Calculated properties

Task: estimate the DD-PBE0 on HSE06 geometries result for a Mg atom occupying an Al lattice site complexed with a Mg atom occupying an Al lattice site in wurtzite aluminum nitride (space group P6_3mc, no. 186) (charge +1, spin 3/2, about C1 symmetry).
Answer: combined contribution of all aluminum atoms to the net spin magnetisation -0.02 electrons, combined contribution of all magnesium atoms to the net spin magnetisation 0.09 electrons and combined contribution of all nitrogen atoms to the net spin magnetisation 2.94 electrons

Task: estimate the DFT-r2SCAN result for Bi-doped β-Ga2O3 (C2/m, 8.33% of Ga sites substituted, 3.2×10²¹ cm⁻³) (periodic array of neutral dopants, site beside 6 O, at the undoped r2SCAN lattice, no spin-orbit coupling) (remark: not checked against measurements).
Answer: conduction band velocity normalized to the undoped band's at the level one electron per dopant would reach (corrected for the dopant array's band folding) 0.87, retained spectral weight (unfolded conduction band, at the level for 1 electron/dopant) 68 %, site-projected CB weight on Bi (at the filling level for 1 electron/dopant) 7.5 % and CB weight on replaced host atom (undoped, at EF for n = N_dopant) 4.0 %

Q: What does r²SCAN+rVV10 give for the reaction Al-O + CH3OH → Al-OCH3 + H-O of one molecule with one Al-O bond in amorphous LaAlO3 (at one 1.81 Å bond picked as typical, with the attacked Al bonded to 4 O, and the leaving O to 2 Al and 2 La at angles of 94°, 97° and 158° to the bond) (remark: a learned potential made the glass; other bonds change too; rough, as the saddle's unstable mode wasn't resolved; the attacked bond doesn't fully break)?
A: The ZPE correction to the TS energy (relative to the gas-phase molecule and the empty glass) is 0.05 eV.

Task: estimate the RPBE ΔSCF on r²SCAN+rVV10 geometries result for a Si atom (in C3H9Si; bonded to 3 C, and to N of the surface) of reacted SiMe3(OMe) (split into C3H9Si (on N) and CH3O (on Ta)) on clean, distorted cubic TaN(100) surface (coverage 0.65 per nm²) (remark: its lab check passed, but had no case like this; the thin slab distorts; the surface is metastable, as it has a lower form; the slab is probably too thin, so it may be 0.4 eV off; other products may be lower).
Answer: BE(Si 2p3/2) relative to the Fermi edge with single-line experimental calibration 101.34 eV

Task: estimate the r²SCAN+rVV10 result for a single Al adatom at a B step (with a triangular microfacet), with Ag in every second site of its edge, of Al(111) (remark: this method missed its lab check on metal adatoms; the adatom is metastable, as it's lower once it enters or rearranges the surface; the added element's arrangement is assumed).
Answer: Ead at the lower side of the step edge (isolated-atom reference, negative = stable) -3.369 eV

Task: estimate the DFT-r2SCAN result for nitrogen substituting for oxygen in amorphous gallium zinc oxide with Ga:Zn = 1:1 (charge +1, as N bonded to an O, with O bonded to Zn at 1.99 Å, Ga at 2.12 Å, and N bonded to Ga at 1.91 Å, Ga at 1.94 Å, Ga at 1.94 Å) (remark: a learned potential made the glass).
Answer: O–N bond length 1.515 Å, highest harmonic vibrational frequency of the defect atoms (host fixed) 818 cm-1, net atomic charge of that O from Bader analysis -0.89 e and net atomic charge of that N from Bader analysis -0.99 e

Q: What does harmonic transition-state theory on rev-vdW-DF2 give for the reaction AlCl* → Al* + Cl* on Al/Rh-terminated RhAl(110) precovered with 4.9 AlCl per nm² (1.01 nm² cell) (remark: this method missed its lab check on clean surfaces' barriers; the barrier may be too high, as the path starts above the reactants' lowest state)?
A: The log10 of the forward rate constant in s⁻¹ at 200 °C is -6.9, the log10 of the forward rate constant in s⁻¹ at 300 °C is -3.6 and the log10 of the forward rate constant in s⁻¹ at 400 °C is -1.2.

Q: What does RPBE on rescaled rev-vdW-DF2 geometries give for Ir in place of one Ti atom in the top plane of the Si/Ti-terminated C54-TiSi2(131) surface (axes a < b < c) (remark: the same calculation in rev-vdW-DF2 missed its lab check on pure metals)?
A: The formation energy of substitutional Ir on the Ti site (referenced to the elemental solids) is -0.81 eV and the segregation energy relative to the equivalent site 4.6 Å below the surface (negative if this site is favored) is -1.20 eV.

Q: What does harmonic transition-state theory on r²SCAN+rVV10//rev-vdW-DF2 give for H loss from SiHCl3* to give SiCl3* and H* on the Si-terminated (10-12) facet of NbSi2 already carrying 13.7 Si adatoms per nm² (1.53 nm² cell) (remark: the same calculation in rev-vdW-DF2 missed its lab check on clean surfaces' barriers; the layer has a lower arrangement that the search missed; the surface itself rearranges; may be too fast, as any rise to the separated fragments isn't counted)?
A: The log10 of the forward rate constant in s⁻¹ at 200 °C is 5.3, the log10 of the forward rate constant in s⁻¹ at 300 °C is 6.5, the log10 of the forward rate constant in s⁻¹ at 400 °C is 7.4 and the log10 of the reaction probability per gas-surface collision at 300 °C is -5.6.

Task: estimate the DFT-PBEsol result for the fcc Ir Σ9 (221)[1-10] symmetrical tilt grain boundary containing Co (substituting for Ir, 1.13 solute atoms per nm²).
Answer: Co dopant magnetic moment 1.51 Bohr magnetons

Q: What does LAK ΔSCF on r²SCAN geometries give for the nearest metal to an H on metal at an O vacancy holding two H (charge +2) in amorphous In-Ga-O with In:Ga = 2:1 (remark: not checked against measurements; a learned potential made the glass; some sites include a lasting rearrangement of the glass)?
A: The site-to-site variation (1σ) in the Ga 2p core-level shift across the 5 sites where the atom in question is Ga is 0.22 eV.

Q: What does transition-state theory on ωB97M-V//r²SCAN+rVV10 give for the etch step (*N)3Si(NH2) + HF(g) + HF(g) → (*N)2SiF(NH2) + *NH + HF(g) (HF breaking the Si-N back bond, with a second HF as the proton's relay) on amorphous Si3N4 with 4.3 NH2 and 4.3 NH per nm² (at a site where one Si atom starts bonded to N at 1.73, N at 1.73, N at 1.79, N at 1.79 Å, 1.16 nm² cell) (remark: r2SCAN+rVV10 missed its lab check on barriers; a higher saddle may lie on the way; its edge-sharing tetrahedra may be unusually reactive; one patch of a glass that a learned potential made; one site of one small amorphous model; the saddle may be that of another motion; the surface is metastable, as it has a lower form)?
A: The log10 of the rate coefficient in s⁻¹ for crossing the activation barrier from the adsorbed state, 25 °C is -1.3, the log10 of the rate coefficient in s⁻¹ for crossing the activation barrier from the adsorbed state, 250 °C is 4.6 and the log10 of the rate coefficient in s⁻¹ for crossing the activation barrier from the adsorbed state, 600 °C is 7.8.